## SiC (P63mc), recoiling C atom, 4H polytype, on one of the polytype's inequivalent sites, bonded to 4 Si, 192-atom cell at 0 K, kicked along [-1 0.52 0.48 0.73], 45° from pointing at a bonded neighbour, on a line that passes 0.9 Å from the Si atom 4.3 Å ahead, one trajectory after a recoil of 27.1 eV
r²SCAN molecular dynamics results
distance between the recoiling atom and its original site 269.86 fs into the recoil: 3.92 Å
distance between the recoiling atom and its original site 407.57 fs into the recoil: 4.22 Å

## HfO2, recoiling Hf atom, monoclinic baddeleyite structure, axes a < b < c, β = 99°, bonded to 7 O, 192-atom cell at 0 K, kicked along [-0.66 0.46 -1], 10° from pointing at a bonded neighbour, on a line that passes 0.4 Å from the O atom 2.2 Å ahead, one trajectory after a recoil of 61.6 eV
r²SCAN molecular dynamics results
distance between the recoiling atom and its original site 8.2 fs into the recoil: 0.66 Å
distance between the recoiling atom and its original site 12.43 fs into the recoil: 0.97 Å
distance between the recoiling atom and its original site 18.92 fs into the recoil: 1.38 Å
distance between the recoiling atom and its original site 28.21 fs into the recoil: 1.90 Å
distance between the recoiling atom and its original site 42.82 fs into the recoil: 2.60 Å
distance between the recoiling atom and its original site 61.91 fs into the recoil: 3.30 Å

## Si$_2$N$_2$O, PKA on the Si sublattice, sinoite structure, axes c < b < a, bonded to 3 N and 1 O, 200-atom cell at 0 K, kicked along [-0.32 1 -0.84], 36° from pointing at a bonded neighbour, on a line that passes 1.0 Å from the O atom 3.6 Å ahead, one trajectory after a recoil of 61.6 eV
r²SCAN molecular dynamics results
distance between the recoiling atom and its original site 3.29 fs into the recoil: 0.66 Å
distance between the recoiling atom and its original site 4.99 fs into the recoil: 0.96 Å
distance between the recoiling atom and its original site 7.5 fs into the recoil: 1.37 Å
distance between the recoiling atom and its original site 10.95 fs into the recoil: 1.89 Å
distance between the recoiling atom and its original site 16.13 fs into the recoil: 2.62 Å
distance between the recoiling atom and its original site 25.22 fs into the recoil: 3.48 Å

## AlF3, recoiling F atom, α-AlF3 structure, bonded to 2 Al, 176-atom cell at 0 K, kicked along [0.7 0.3 -1 0.95], 28° from pointing at a bonded neighbour, on a line that passes 0.8 Å from the F atom 5.0 Å ahead, one trajectory after a recoil of 42.8 eV
r²SCAN molecular dynamics results
distance between the recoiling atom and its original site 30.38 fs into the recoil: 2.47 Å
distance between the recoiling atom and its original site 45.27 fs into the recoil: 3.19 Å
distance between the recoiling atom and its original site 67.17 fs into the recoil: 3.55 Å
distance between the recoiling atom and its original site 103.35 fs into the recoil: 3.81 Å
distance between the recoiling atom and its original site 150.91 fs into the recoil: 3.65 Å
distance between the recoiling atom and its original site 227.29 fs into the recoil: 4.18 Å

## MoS$_2$, PKA on the S sublattice, 2H polytype, bonded to 3 Mo, 150-atom cell at 0 K, at r2SCAN+rVV10's lattice, kicked about 3° off [10-10], 65° from pointing at a bonded neighbour, on a line that passes 1.4 Å from the Mo atom 3.7 Å ahead, one trajectory after a recoil of 15.7 eV
r²SCAN molecular dynamics results
distance between the recoiling atom and its original site 442.45 fs into the recoil: 3.79 Å

## WSe$_2$, PKA on the W sublattice, 2H polytype, bonded to 6 Se, 150-atom cell at 0 K, at r2SCAN+rVV10's lattice, kicked about 3° off [10-10], 65° from pointing at a bonded neighbour, on a line that passes 1.5 Å from the W atom 2.9 Å ahead, one trajectory after a recoil of 29.7 eV
r²SCAN molecular dynamics results
distance between the recoiling atom and its original site 97.07 fs into the recoil: 2.59 Å
distance between the recoiling atom and its original site 145.83 fs into the recoil: 2.73 Å
distance between the recoiling atom and its original site 212.35 fs into the recoil: 2.96 Å
distance between the recoiling atom and its original site 317.51 fs into the recoil: 3.07 Å
distance between the recoiling atom and its original site 469.41 fs into the recoil: 2.65 Å
distance between the recoiling atom and its original site 707.26 fs into the recoil: 2.84 Å

## GaP (F-43m), recoiling Ga atom, bonded to 4 P, 144-atom cell at 0 K, kicked along [-1 -0.72 0.65], 11° from pointing at a bonded neighbour, on a line that passes 0.5 Å from the P atom 2.3 Å ahead, one trajectory after a recoil of 17.2 eV
r²SCAN molecular dynamics results
distance between the recoiling atom and its original site 650.77 fs into the recoil: 0.56 Å

## AlAs (#216), PKA on the As sublattice, bonded to 4 Al, 144-atom cell at 0 K, kicked along [0.17 -1 0.01], 48° from pointing at a bonded neighbour, on a line that passes 1.6 Å from the Al atom 4.4 Å ahead, one trajectory after a recoil of 17.2 eV
r²SCAN molecular dynamics results
distance between the recoiling atom and its original site 61.28 fs into the recoil: 3.08 Å
distance between the recoiling atom and its original site 93.47 fs into the recoil: 3.89 Å
distance between the recoiling atom and its original site 137.3 fs into the recoil: 4.34 Å
distance between the recoiling atom and its original site 200.6 fs into the recoil: 5.23 Å
distance between the recoiling atom and its original site 302.87 fs into the recoil: 5.99 Å
distance between the recoiling atom and its original site 453.83 fs into the recoil: 5.05 Å